Computed values

We ran PBEsol+DMFT on CoNbSi2Ti (#119) (under 7.5 GPa) and found that its largest persistent d-electron local moment in the paramagnet is 0.615 μB, its maximum instantaneous local moment of a d shell is 1.731 μB and its ratio of the quasiparticle effective mass to the band mass is 1.548.
We ran PBEsol+DMFT on D022 VPt3 (I4/mmm) (+3% biaxial strain in the (100) plane, other dimensions held) and found that its largest persistent d-electron local moment in the paramagnet is 0.791 μB, its maximum instantaneous local moment of a d shell is 2.039 μB and its ratio of the quasiparticle effective mass to the band mass is 1.502.
When AuGaV (#189) is calculated with PBEsol+DMFT (remark: not the ground state), the largest persistent d-electron local moment in the paramagnet is 2.669 μB and the maximum instantaneous local moment of a d shell is 3.043 μB.
When FeGa2O4 (#164) is calculated with PBEsol+DMFT, the largest persistent d-electron local moment in the paramagnet is 3.873 μB and the maximum instantaneous local moment of a d shell is 3.895 μB.
When Cu2NiPt (#47) (in the unit cell of Ru2PtNi) is calculated with PBEsol+DMFT, the largest persistent d-electron local moment in the paramagnet is 0.521 μB, the maximum instantaneous local moment of a d shell is 1.026 μB and the ratio of the quasiparticle effective mass to the band mass is 1.961.
When GaPd2Zr (#194) is calculated with PBEsol+DMFT, the largest persistent d-electron local moment in the paramagnet is 0.003 μB, the maximum instantaneous local moment of a d shell is 0.794 μB and the ratio of the quasiparticle effective mass to the band mass is 1.007.
We ran PBEsol+DMFT on PdRuSi (#216) and found that its largest persistent d-electron local moment in the paramagnet is 0.131 μB, its maximum instantaneous local moment of a d shell is 1.460 μB and its ratio of the quasiparticle effective mass to the band mass is 1.161.
When Fe2NiPb (#216) is calculated with PBEsol+DMFT, the largest persistent d-electron local moment in the paramagnet is 2.592 μB and the maximum instantaneous local moment of a d shell is 2.767 μB.
When CrFeB2 (Amm2) is calculated with PBEsol+DMFT, the largest persistent d-electron local moment in the paramagnet is 1.083 μB, the maximum instantaneous local moment of a d shell is 1.955 μB and the ratio of the quasiparticle effective mass to the band mass is 2.686.
When F6FeGe (#148) is calculated with PBEsol+DMFT, the largest persistent d-electron local moment in the paramagnet is 3.923 μB and the maximum instantaneous local moment of a d shell is 3.933 μB.
We ran PBEsol+DMFT on Cu3V (#139) and found that its largest persistent d-electron local moment in the paramagnet is 1.424 μB, its maximum instantaneous local moment of a d shell is 2.482 μB and its ratio of the quasiparticle effective mass to the band mass is 2.201.
When HfS3Se5V3 (#156) is calculated with PBEsol+DMFT, the largest persistent d-electron local moment in the paramagnet is 0.906 μB, the maximum instantaneous local moment of a d shell is 1.976 μB and the ratio of the quasiparticle effective mass to the band mass is 1.814.
When AgAlCo2 (#156) is calculated with PBEsol+DMFT, the largest persistent d-electron local moment in the paramagnet is 1.293 μB, the maximum instantaneous local moment of a d shell is 1.777 μB and the ratio of the quasiparticle effective mass to the band mass is 3.118.
We ran PBEsol+DMFT on TiNbGe (P-62m) and found that its largest persistent d-electron local moment in the paramagnet is 0.125 μB, its maximum instantaneous local moment of a d shell is 1.725 μB and its ratio of the quasiparticle effective mass to the band mass is 1.155.
We ran PBEsol+DMFT on Ca2NbO3 (#12) and found that its largest persistent d-electron local moment in the paramagnet is 0.256 μB, its maximum instantaneous local moment of a d shell is 1.626 μB and its ratio of the quasiparticle effective mass to the band mass is 1.307.
When AlFe8Ga2Zn (#2) is calculated with PBEsol+DMFT, the largest persistent d-electron local moment in the paramagnet is 1.866 μB and the maximum instantaneous local moment of a d shell is 2.352 μB.
When Hf3N4Ti (#65) is calculated with PBEsol+DMFT, the largest persistent d-electron local moment in the paramagnet is 0.181 μB, the maximum instantaneous local moment of a d shell is 1.463 μB and the ratio of the quasiparticle effective mass to the band mass is 1.130.
When FePt5 (#65) is calculated with PBEsol+DMFT, the largest persistent d-electron local moment in the paramagnet is 2.924 μB and the maximum instantaneous local moment of a d shell is 3.059 μB.
When V2Sn (I4/mmm) (-2% biaxial strain in the (100) plane) is calculated with PBEsol+DMFT, the largest persistent d-electron local moment in the paramagnet is 0.192 μB, the maximum instantaneous local moment of a d shell is 1.922 μB and the ratio of the quasiparticle effective mass to the band mass is 1.335.
When Mn3FeAl4 (P4/mmm) (+3% biaxial strain in the (110) plane) is calculated with PBEsol+DMFT, the largest persistent d-electron local moment in the paramagnet is 2.287 μB and the maximum instantaneous local moment of a d shell is 2.777 μB.
We ran PBEsol+DMFT on AgNi2S4V (#111) (+2.4% axial strain along [110] at fixed cross-section) and found that its largest persistent d-electron local moment in the paramagnet is 0.474 μB, its maximum instantaneous local moment of a d shell is 1.763 μB and its ratio of the quasiparticle effective mass to the band mass is 2.050.
We ran PBEsol+DMFT on Ti2P (P-62m) and found that its largest persistent d-electron local moment in the paramagnet is 0.159 μB, its maximum instantaneous local moment of a d shell is 1.646 μB and its ratio of the quasiparticle effective mass to the band mass is 1.176.
We ran PBEsol+DMFT on AsMn3Pt (#115) and found that its largest persistent d-electron local moment in the paramagnet is 3.647 μB and its maximum instantaneous local moment of a d shell is 3.788 μB.
We ran PBEsol+DMFT on AsMoP2Ta2 (#38) and found that its largest persistent d-electron local moment in the paramagnet is 0.110 μB, its maximum instantaneous local moment of a d shell is 1.748 μB and its ratio of the quasiparticle effective mass to the band mass is 1.059.
When CNb2Pb (#194) is calculated with PBEsol+DMFT, the largest persistent d-electron local moment in the paramagnet is 0.000 μB, the maximum instantaneous local moment of a d shell is 1.704 μB and the ratio of the quasiparticle effective mass to the band mass is 1.079.
We ran PBEsol+DMFT on VMo (Pm-3m) and found that its largest persistent d-electron local moment in the paramagnet is 0.114 μB, its maximum instantaneous local moment of a d shell is 1.807 μB and its ratio of the quasiparticle effective mass to the band mass is 1.155.
When Br6MnPt (#148) is calculated with PBEsol+DMFT, the largest persistent d-electron local moment in the paramagnet is 4.835 μB and the maximum instantaneous local moment of a d shell is 4.853 μB.
When BiTi3 (#194) is calculated with PBEsol+DMFT, the largest persistent d-electron local moment in the paramagnet is 0.398 μB, the maximum instantaneous local moment of a d shell is 1.719 μB and the ratio of the quasiparticle effective mass to the band mass is 1.407.
When B35 iron germanide is calculated with PBEsol+DMFT, the largest persistent d-electron local moment in the paramagnet is 1.189 μB, the maximum instantaneous local moment of a d shell is 2.013 μB and the ratio of the quasiparticle effective mass to the band mass is 2.934.
We ran PBEsol+DMFT on AsPRh3 (#24) and found that its largest persistent d-electron local moment in the paramagnet is 0.072 μB, its maximum instantaneous local moment of a d shell is 1.181 μB and its ratio of the quasiparticle effective mass to the band mass is 1.104.
When Ba2NbO6Zr (#225) (under 2 GPa) is calculated with PBEsol+DMFT, the largest persistent d-electron local moment in the paramagnet is 0.259 μB, the maximum instantaneous local moment of a d shell is 1.458 μB and the ratio of the quasiparticle effective mass to the band mass is 1.254.
When Au10CoNi (I4/mmm) is calculated with PBEsol+DMFT (remark: not the ground state), the largest persistent d-electron local moment in the paramagnet is 1.793 μB and the maximum instantaneous local moment of a d shell is 1.927 μB.